Simulation summary

Q: What does Boltzmann equation in PET-MAD, on a structure that the potential relaxed and DFT didn't give for MgCl2 in Fd-3m, #227 (temperature: 300, grain: 20)?
A: The orientationally averaged lattice thermal conductivity κ_lat with grain-boundary scattering (d = 20 nm, T = 300 K, ML potential, BTE) is 1.77 W m⁻¹ K⁻¹.

Task: estimate the Boltzmann equation in PET-MAD, on a structure that the potential relaxed and DFT didn't result for NaScSe2 in R-3m, #166 (temperature: 300, grain: 20).
Answer: orientationally averaged lattice thermal conductivity κ_lat with grain-boundary scattering (d = 20 nm, T = 300 K, ML potential, BTE) 3.01 W m⁻¹ K⁻¹

Task: estimate the Boltzmann equation in PET-MAD, on a structure that the potential relaxed and DFT didn't result for LiBe2AlS4 in I-4 (temperature: 300, grain: 20).
Answer: orientationally averaged lattice thermal conductivity κ_lat with grain-boundary scattering (d = 20 nm, T = 300 K, ML potential, BTE) 7.26 W m⁻¹ K⁻¹

Task: estimate the Boltzmann equation in PET-MAD, on a structure that the potential relaxed and DFT didn't result for Zn2AlO2N in Cmc21, #36 (temperature: 300, grain: 20).
Answer: orientationally averaged lattice thermal conductivity κ_lat with grain-boundary scattering (d = 20 nm, T = 300 K, ML potential, BTE) 4.78 W m⁻¹ K⁻¹

Q: What does Boltzmann equation in PET-MAD, on a structure that the potential relaxed and DFT didn't give for AlSiPN4 in R-3, #148 (temperature: 300, grain: 20)?
A: The orientationally averaged lattice thermal conductivity κ_lat with grain-boundary scattering (d = 20 nm, T = 300 K, ML potential, BTE) is 8.52 W m⁻¹ K⁻¹.

Task: estimate the Boltzmann equation in PET-MAD, on a structure that the potential relaxed and DFT didn't result for AlBO3 in P6322, #182 (temperature: 300, grain: 20).
Answer: orientationally averaged lattice thermal conductivity κ_lat with grain-boundary scattering (d = 20 nm, T = 300 K, ML potential, BTE) 11.35 W m⁻¹ K⁻¹

Q: What does Boltzmann equation in PET-MAD, on a structure that the potential relaxed and DFT didn't give for ZnS in F-43m, #216 (temperature: 300, grain: 20)?
A: The orientationally averaged lattice thermal conductivity κ_lat with grain-boundary scattering (d = 20 nm, T = 300 K, ML potential, BTE) is 4.66 W m⁻¹ K⁻¹.

Task: estimate the Boltzmann equation in PET-MAD, on a structure that the potential relaxed and DFT didn't result for Be3TeSe2 in Imm2 (temperature: 300, grain: 20).
Answer: orientationally averaged lattice thermal conductivity κ_lat with grain-boundary scattering (d = 20 nm, T = 300 K, ML potential, BTE) 6.79 W m⁻¹ K⁻¹

Q: What does Boltzmann equation in PET-MAD, on a structure that the potential relaxed and DFT didn't give for LuBO3 in R-3c, #167 (temperature: 300, grain: 20)?
A: The orientationally averaged lattice thermal conductivity κ_lat with grain-boundary scattering (d = 20 nm, T = 300 K, ML potential, BTE) is 3.26 W m⁻¹ K⁻¹.

Q: What does Boltzmann equation in PET-MAD, on a structure that the potential relaxed and DFT didn't give for ZrO2 in P42/nmc (temperature: 300, grain: 20)?
A: The orientationally averaged lattice thermal conductivity κ_lat with grain-boundary scattering (d = 20 nm, T = 300 K, ML potential, BTE) is 3.81 W m⁻¹ K⁻¹.

Task: estimate the Boltzmann equation in PET-MAD, on a structure that the potential relaxed and DFT didn't result for MgZnO2 in P4/mmm, #123 (temperature: 300, grain: 20).
Answer: orientationally averaged lattice thermal conductivity κ_lat with grain-boundary scattering (d = 20 nm, T = 300 K, ML potential, BTE) 6.44 W m⁻¹ K⁻¹

Q: What does Boltzmann equation in PET-MAD, on a structure that the potential relaxed and DFT didn't give for Be2AlAsTe2 in P3m1 (temperature: 300, grain: 20)?
A: The orientationally averaged lattice thermal conductivity κ_lat with grain-boundary scattering (d = 20 nm, T = 300 K, ML potential, BTE) is 6.10 W m⁻¹ K⁻¹.